{"compound": "Ag5Se2Cl", "space_group": "C2/m", "system": "under biaxial strain of +2.4% in the (001) plane", "method": "r²SCAN0", "calculated band gap [eV]": 2.28}
{"compound": "Al2SeSCl2", "space_group": "Pm", "system": "uniaxial ε_[010] = +2.4%, ε⊥ = 0", "method": "LDA", "calculated Eg^dir [eV]": 3.190}
{"compound": "SnNbHfS6", "space_group": "P-31c", "method": "rev-vdW-DF2", "electronic DOS in a window of about ±0.4 eV centered on the Fermi energy [states/eV per atom]": 0.251}
{"compound": "MnBi2AlO6", "space_group": "R3", "method": "BEEF-vdW", "volume [Å³/atom]": 12.2}
{"compound": "Cd6S2Se3Te", "space_group": "Pm", "system": "+0.8% uniaxial strain along [001]", "method": "r²SCAN", "distance from tellurium to the furthest atom in its first coordination sphere [Å]": 2.810, "mean strain normal to the load axis [%]": -0.245}
{"compound": "WNb2Hf2C5", "space_group": "R3m", "method": "HSE06", "calculated band gap [eV]": 0.00}
{"compound": "ZnLuPO", "space_group": "R-3m", "system": "under uniaxial strain of +2.4% in the [0001] direction", "method": "PBEsol", "volume [Å³/atom]": 15.7}
{"compound": "In3Ga4AlAs8", "space_group": "Pm", "method": "r²SCAN", "average nearest-neighbor distance at the 4-coordinate As site [Å]": 2.530}
{"compound": "TaLi2O3", "space_group": "C2/m", "system": "chemically ordered, Imm2", "method": "r²SCAN", "lattice parameter a [Å]": 4.920, "b-axis lattice constant [Å]": 9.549, "length of lattice vector c [Å]": 4.919, "mass density [g cm⁻³]": 7.375, "avg. NN distance rNN [Å]": 2.011}
{"compound": "3R-Lu2CCl2", "method": "HSE06+D3", "calculated band gap [eV]": 1.76}
{"compound": "PbMg2GeO4", "space_group": "Cm", "method": "LDA", "remark": "doubtful", "harmonic mean of the directional hole effective masses [m₀]": 2.574}
{"compound": "Mg3FeLu4", "space_group": "P4/mmm", "system": "keeping the Lu4FeZn3 lattice", "method": "r²SCAN", "avg. NN distance rNN [Å]": 2.915, "average nearest-neighbor distance at the 14-coordinate Mg site [Å]": 3.185}
{"compound": "MoW4TaC6", "space_group": "P3m1", "method": "PET-MAD-S 1.6 (machine-learned potential)", "elastic modulus C44 [GPa]": 28.52, "ν (Hill average)": 0.422, "longitudinal sound velocity vl (polycrystalline) [km/s]": 5.110, "polycrystalline transverse sound velocity [km/s]": 1.872, "Debye temperature from elastic constants [K]": 269.3}
{"compound": "Ag2MgF8", "space_group": "I422", "system": "keeping the MgCu2F8 lattice", "method": "r²SCAN", "calculated Eg^dir [eV]": 1.299}
{"compound": "C7H5IO2", "space_group": "P21", "system": "at 4.5 GPa", "method": "r²SCAN+D3(BJ)", "remark": "without LO-TO splitting", "highest optical phonon frequency at Γ [cm⁻¹]": 3253}
{"compound": "AlGaY4N6", "space_group": "C2/m", "method": "MS2", "CBM effective mass [m₀]": 0.33}